At the r2SCAN level, Zr3ZnC (space group Cmmm) shows an average Bader charge of Zr of 1.26 e, an average Bader charge of Zn of -1.47 e and an average Bader charge of C of -2.28 e.

According to r2SCAN, InPd2Si (space group Pmmn) has an average Bader charge of Pd of -0.72 e, an average Bader charge of In of 0.57 e and an average Bader charge of Si of 0.88 e.

At the r²SCAN+rVV10 level, CaSb2Sn2 (space group Cmcm) shows an average Bader charge of Ca of 1.38 e, an average Bader charge of Sn of 0.06 e and an average Bader charge of Sb of -0.75 e.

According to r²SCAN+rVV10, BaAg2GeSe2S2 (space group C2) has an average Bader charge of Ag of 0.36 e, an average Bader charge of Ba of 1.51 e, an average Bader charge of Ge of 1.24 e, an average Bader charge of Se of -0.80 e and an average Bader charge of S of -0.93 e.

According to r2SCAN, BaEuNaO9Si3 (space group P2_12_12_1) has an average Bader charge of Na of 0.89 e, an average Bader charge of Ba of 1.68 e, an average Bader charge of Eu of 2.19 e, an average Bader charge of Si of 3.31 e and an average Bader charge of O of -1.63 e.

At the r2SCAN level, AcAsAuH (space group P3m1) shows an average Bader charge of Ac of 1.91 e, an average Bader charge of Au of -0.61 e, an average Bader charge of As of -0.84 e and an average Bader charge of H of -0.46 e.

At the r2SCAN level, Ca3Ga2Al9 (space group Immm) shows an average Bader charge of Ca of 1.31 e, an average Bader charge of Ga of -1.13 e and an average Bader charge of Al of -0.19 e.

At the r²SCAN+rVV10 level, Au2CaCl8 (space group C2/c) shows an average Bader charge of Ca of 1.60 e, an average Bader charge of Au of 0.84 e and an average Bader charge of Cl of -0.41 e.

At the r2SCAN level, NTi2ZnZr (space group P4/mmm) shows an average Bader charge of Zr of 1.33 e, an average Bader charge of Ti of 1.13 e, an average Bader charge of Zn of -1.49 e and an average Bader charge of N of -2.10 e.

According to r2SCAN, AgLaYZn (space group P4mm) has an average Bader charge of La of 1.17 e, an average Bader charge of Y of 1.53 e, an average Bader charge of Ag of -1.39 e and an average Bader charge of Zn of -1.32 e.

According to r2SCAN, trinickel aluminide (Ni3Al) (space group Pmmn) has an average Bader charge of Ni of -0.67 e and an average Bader charge of Al of 2.02 e.

According to r2SCAN, CaIrIn6 (space group P4/mmm) has an average Bader charge of Ca of 1.40 e, an average Bader charge of Ir of -1.33 e and an average Bader charge of In of -0.01 e.